Calculated properties

According to SevenNet-l3i5 (machine-learned potential), Sr₄AgAu₃Bi₄ (P4̄3m, no. 215) has a bulk modulus of 45 GPa.